r²SCAN gives the 119Sn Mössbauer spectrum of La11Ni4Sn6 (No. 12) an average isomer shift relative to CaSnO3 or SnO2 of 1.86 mm/s.

r²SCAN predicts that the 119Sn Mössbauer spectrum of Ba2Pt3Sn5 (No. 72) has an average isomer shift relative to CaSnO3 or SnO2 of 1.99 mm/s.

r²SCAN predicts that the 119Sn Mössbauer spectrum of LaRuSn3 (No. 107) has an average isomer shift relative to CaSnO3 or SnO2 of 2.02 mm/s.

r²SCAN gives the 119Sn Mössbauer spectrum of La2Y3Sn4 (P21/c) an average isomer shift relative to CaSnO3 or SnO2 of 1.85 mm/s.

r2SCAN+rVV10 gives the 119Sn Mössbauer spectrum of CaSn5Te6 (No. 12) an average isomer shift relative to CaSnO3 or SnO2 of 3.58 mm/s.

r²SCAN predicts that the 119Sn Mössbauer spectrum of BaPtSn3 (I4mm) has an average isomer shift relative to CaSnO3 or SnO2 of 2.15 mm/s.

r²SCAN gives the 119Sn Mössbauer spectrum of Mg3In2Sn6 (No. 2) an average isomer shift relative to CaSnO3 or SnO2 of 2.66 mm/s.

r²SCAN predicts that the 119Sn Mössbauer spectrum of Pd3AuSn6 (No. 166) has an average isomer shift relative to CaSnO3 or SnO2 of 2.18 mm/s.

r2SCAN+rVV10 predicts that the 119Sn Mössbauer spectrum of Sn3(BF4)F5 (P21/c) has an average isomer shift relative to CaSnO3 or SnO2 of 3.83 mm/s.

r2SCAN+rVV10 gives the 119Sn Mössbauer spectrum of BaPbSn2Te4 (No. 10) an average isomer shift relative to CaSnO3 or SnO2 of 3.71 mm/s.

r²SCAN predicts that the 119Sn Mössbauer spectrum of Sr7Sn3O2 (No. 65) has an average isomer shift relative to CaSnO3 or SnO2 of 1.90 mm/s.

r²SCAN gives the 119Sn Mössbauer spectrum of SrEuCu2Sn4 (Amm2) an average isomer shift relative to CaSnO3 or SnO2 of 1.95 mm/s.

r²SCAN predicts that the 119Sn Mössbauer spectrum of CoSn2 (cobalt distannide) (No. 12) has an average isomer shift relative to CaSnO3 or SnO2 of 2.16 mm/s.

r²SCAN gives the 119Sn Mössbauer spectrum of Gd3BiSn4O14 (No. 166) an average isomer shift relative to CaSnO3 or SnO2 of 0.12 mm/s.

r²SCAN gives the 119Sn Mössbauer spectrum of Y3NiSn5 (No. 189) an average isomer shift relative to CaSnO3 or SnO2 of 2.09 mm/s.

r²SCAN predicts that the 119Sn Mössbauer spectrum of La2Pd3Sn4Ge (No. 115) has an average isomer shift relative to CaSnO3 or SnO2 of 1.85 mm/s.

r²SCAN predicts that the 119Sn Mössbauer spectrum of Ba2CaGa3Sn4 (No. 115) has an average isomer shift relative to CaSnO3 or SnO2 of 2.32 mm/s.

r²SCAN gives the 119Sn Mössbauer spectrum of ScRh6Sn4 (No. 187) an average isomer shift relative to CaSnO3 or SnO2 of 1.55 mm/s.

r²SCAN predicts that the 119Sn Mössbauer spectrum of BaPdSn6 (No. 123) has an average isomer shift relative to CaSnO3 or SnO2 of 2.57 mm/s.

r²SCAN gives the 119Sn Mössbauer spectrum of Sr2CuAu3Sn4 (No. 115) an average isomer shift relative to CaSnO3 or SnO2 of 2.00 mm/s.

r2SCAN+rVV10 predicts that the 119Sn Mössbauer spectrum of Sn3Se2Cl2 (C2/m) has an average isomer shift relative to CaSnO3 or SnO2 of 3.61 mm/s.

r²SCAN predicts that the 119Sn Mössbauer spectrum of Sr2CoCuSn4 (Amm2) has an average isomer shift relative to CaSnO3 or SnO2 of 1.94 mm/s.

r²SCAN predicts that the 119Sn Mössbauer spectrum of TiPd12Sn3 (No. 123) has an average isomer shift relative to CaSnO3 or SnO2 of 1.70 mm/s.

r²SCAN predicts that the 119Sn Mössbauer spectrum of V12Sn3Sb (No. 47) has an average isomer shift relative to CaSnO3 or SnO2 of 1.43 mm/s.

r²SCAN predicts that the 119Sn Mössbauer spectrum of Sr2SnS5 (P21212) has an average isomer shift relative to CaSnO3 or SnO2 of 1.33 mm/s.

r²SCAN predicts that the 119Sn Mössbauer spectrum of Zn2Sn3O8 (No. 12) has an average isomer shift relative to CaSnO3 or SnO2 of 0.23 mm/s.

r²SCAN gives the 119Sn Mössbauer spectrum of Ca3Zn8Sn3 (Immm) an average isomer shift relative to CaSnO3 or SnO2 of 2.16 mm/s.

r²SCAN gives the 119Sn Mössbauer spectrum of RbSnF3 (No. 14) an average isomer shift relative to CaSnO3 or SnO2 of 3.00 mm/s.

r²SCAN gives the 119Sn Mössbauer spectrum of AgGaSn (Cm) an average isomer shift relative to CaSnO3 or SnO2 of 2.61 mm/s.

r2SCAN+rVV10 gives the 119Sn Mössbauer spectrum of Bi2Sn5S8 (No. 164) an average isomer shift relative to CaSnO3 or SnO2 of 3.81 mm/s.

r²SCAN predicts that the 119Sn Mössbauer spectrum of CuTi3Sn2(PO4)6 (No. 1) has an average isomer shift relative to CaSnO3 or SnO2 of 3.73 mm/s.

r2SCAN+rVV10 gives the 119Sn Mössbauer spectrum of Sn6GeF16 (No. 15) an average isomer shift relative to CaSnO3 or SnO2 of 3.71 mm/s.